Calculated properties

formula & symmetry & case & theory & remark & result \\
\hline
K2TaNbO6 & R3m & -0.75% biaxial strain in the (0001) plane & GGA-PBE & - & ΔE vs. the undeformed cell 1.366 meV/atom; ⟨σ∥⟩ (tension positive) -2.311 GPa \\
tetragonal TaMoC2 & #123 & +2% strain along the [110] axis, no transverse cell relaxation & PET-MAD-S 1.6 (machine-learned potential) & - & ΔE vs. the undeformed cell 7.381 meV/atom; applied uniaxial stress (σ > 0 for tension) 10.77 GPa \\
ScIn2AlO6 & R3 & +1% uniaxial strain along [0001] & GGA-PBEsol & - & ΔE vs. the undeformed cell 0.585 meV/atom; applied uniaxial stress (σ > 0 for tension) 1.993 GPa \\
Ba2SrTi3O9 & Cmmm & -1% biaxial strain in the (001) plane & MACE-MPA-0 (machine-learned potential) & - & ΔE vs. the undeformed cell 2.659 meV/atom; ⟨σ∥⟩ (tension positive) -3.387 GPa \\
Mn2Fe3Co3 & Pmm2 & +2.4% uniaxial strain along [100] & MACE-MPA-0 (machine-learned potential) & - & ΔE vs. the undeformed cell -1.671 meV/atom; applied uniaxial stress (σ > 0 for tension) -3.023 GPa \\
tetragonal Ba3ZrTi2O9 & #123 & +1% biaxial strain parallel to (001) & GGA-PBEsol & - & ΔE vs. the undeformed cell 2.614 meV/atom; ⟨σ∥⟩ (tension positive) 3.369 GPa \\
rhombohedral BiSb3Se6 & #160 & shear strain of +0.75% between the [1-100] and [0001] directions & PBE+D3(BJ) & - & ΔE vs. the undeformed cell 0.145 meV/atom; shear component of the stress tensor 0.230 GPa \\
rhombohedral ordered AlP0.2As0.8 & #160 & +3% biaxial strain parallel to (0001) & PET-OMAD-S (machine-learned potential) & - & ΔE vs. the undeformed cell 18.41 meV/atom; ⟨σ∥⟩ (tension positive) 4.218 GPa \\
orthorhombic ordered Ga0.75Al0.25As & #25 & +3% strain along the [100] axis, no transverse cell relaxation & GGA-PBEsol & - & ΔE vs. the undeformed cell 7.917 meV/atom; applied uniaxial stress (σ > 0 for tension) 3.731 GPa \\
rhombohedral ordered In0.6Ga0.4As0.2Sb0.8 & #160 & -2.4% biaxial strain parallel to (0001) & vdW-DF-cx & - & ΔE vs. the undeformed cell 10.63 meV/atom; ⟨σ∥⟩ (tension positive) -2.323 GPa \\
beta-Sn & I41/amd & -0.5% biaxial strain in the (110) plane & PET-OMat-S (machine-learned potential) & - & ΔE vs. the undeformed cell 0.266 meV/atom; ⟨σ∥⟩ (tension positive) -0.334 GPa \\
GeCrTe3 & - & sheet, +1.2% biaxial strain in its plane & MACE-MPA-0 (machine-learned potential) & - & ΔE vs. the undeformed cell 2.443 meV/atom; mean in-plane stress (σxx + σyy)/2 (negative in compression) 0.759 N/m \\
monoclinic Zr2FeSe2S2 & #8 & -0.5% biaxial strain parallel to (001) & SevenNet-l3i5+D3(BJ) (machine-learned potential) & - & ΔE vs. the undeformed cell 0.414 meV/atom; ⟨σ∥⟩ (tension positive) -0.665 GPa \\
orthorhombic TiPdSi2 & #26 & +1.5% biaxial strain parallel to (001) & GGA-PBEsol & - & ΔE vs. the undeformed cell 4.036 meV/atom; ⟨σ∥⟩ (tension positive) 3.051 GPa \\
trigonal InGa2P3 & #156 & +1.5% biaxial strain parallel to (0001) & GFN1-xTB (tight binding) & - & ΔE vs. the undeformed cell 4.486 meV/atom; ⟨σ∥⟩ (tension positive) 2.006 GPa \\
4H-SiC & - & uniaxial strain ε = -1% along [0001] & MEAM (force field) & - & ΔE vs. the undeformed cell 1.862 meV/atom; applied uniaxial stress (σ > 0 for tension) -5.809 GPa \\
orthorhombic ordered W0.5Mo0.5N & #58 & +0.8% biaxial strain parallel to (001) & GGA-PBE & doubtful & ΔE vs. the undeformed cell 2.739 meV/atom \\
Hg4ZnTe5 & I-4m2 & +2.25% biaxial strain in the (110) plane & Stillinger-Weber (force field) & - & ΔE vs. the undeformed cell 5.052 meV/atom; ⟨σ∥⟩ (tension positive) 1.099 GPa \\
rutile GeO2 & P42/mnm & +2.25% biaxial strain in the (110) plane, other dimensions held & rigid-ion Morse (force field) & - & ΔE vs. the undeformed cell 20.05 meV/atom; ⟨σ∥⟩ (tension positive) 14.36 GPa \\
rhombohedral Zr3N2 & #167 & -1% biaxial strain parallel to (10-10) & SevenNet-l3i5 (machine-learned potential) & - & ΔE vs. the undeformed cell 2.667 meV/atom; ⟨σ∥⟩ (tension positive) -2.924 GPa \\
wurtzite GaN & P63mc & +1% biaxial strain in the (0001) plane & GFN1-xTB (tight binding) & - & ΔE vs. the undeformed cell 1.721 meV/atom; ⟨σ∥⟩ (tension positive) 2.090 GPa \\
monoclinic ordered Mg0.5Zn0.5O & #8 & -1.5% biaxial strain parallel to (001) & GGA-PBEsol & - & ΔE vs. the undeformed cell 3.219 meV/atom; ⟨σ∥⟩ (tension positive) -2.779 GPa \\
Sr2Br3I & P-6m2 & +2.25% biaxial strain in the (10-10) plane, other dimensions held & LDA & doubtful & ΔE vs. the undeformed cell 7.765 meV/atom \\
stishovite (SiO2) & P42/mnm & +2.4% uniaxial strain along [110] & BKS (force field) & - & ΔE vs. the undeformed cell 7.951 meV/atom; applied uniaxial stress (σ > 0 for tension) 13.47 GPa \\
AlCl3 & - & two-dimensional (2D) nanosheet, in-plane εxx = εyy = +1% & GGA-PBEsol & - & ΔE vs. the undeformed cell 1.135 meV/atom; mean in-plane stress (σxx + σyy)/2 (negative in compression) 0.512 N/m \\
orthorhombic W2MoO9 & #65 & -1.6% biaxial strain parallel to (001) & GGA-PBEsol & - & ΔE vs. the undeformed cell 12.03 meV/atom; ⟨σ∥⟩ (tension positive) -7.817 GPa \\
PbSn4Se5 & I4/mmm & -2.4% uniaxial strain along [100] & PET-OMAD-S (machine-learned potential) & - & ΔE vs. the undeformed cell 1.685 meV/atom; applied uniaxial stress (σ > 0 for tension) -0.865 GPa \\
cubic BaTiO3 & Pm-3m & +1.5% uniaxial strain along [111] & GGA-PBEsol & - & ΔE vs. the undeformed cell 2.668 meV/atom; applied uniaxial stress (σ > 0 for tension) 4.519 GPa \\
orthorhombic GeSc2SeTe3 & #44 & -3.6% biaxial strain parallel to (001), zero out-of-plane strain & SevenNet-l3i5 (machine-learned potential) & - & ΔE vs. the undeformed cell 29.38 meV/atom; ⟨σ∥⟩ (tension positive) -5.134 GPa \\
Bi4AsO4I & C2/m & -0.75% uniaxial strain along [001] & GGA-PBEsol & - & ΔE vs. the undeformed cell 0.294 meV/atom; applied uniaxial stress (σ > 0 for tension) -0.631 GPa \\
rhombohedral Al2NP & #160 & uniaxial strain ε = +0.5% along [1-100] & r²SCAN & - & ΔE vs. the undeformed cell 0.178 meV/atom; applied uniaxial stress (σ > 0 for tension) 0.846 GPa \\
rhombohedral ordered Cd0.25Zn0.75S0.75Se0.25 & #160 & -1.5% strain along the [0001] axis, no transverse cell relaxation & PET-OMat-S (machine-learned potential) & - & ΔE vs. the undeformed cell 1.776 meV/atom; applied uniaxial stress (σ > 0 for tension) -1.694 GPa \\